{"compound": "Tl4La3NpS8", "space_group": "R-3m", "method": "HSE06", "calculated band gap [eV]": 2.4}
{"compound": "Pd3Te8", "space_group": "R-3", "method": "HSE06", "calculated band gap [eV]": 0.0}
{"compound": "orthorhombic AgS3SnY", "space_group": "No. 62", "method": "HSE06", "calculated band gap [eV]": 2.3}
{"compound": "orthorhombic As2CsSe3", "space_group": "No. 62", "method": "r2SCAN+rVV10", "calculated band gap [eV]": 1.7}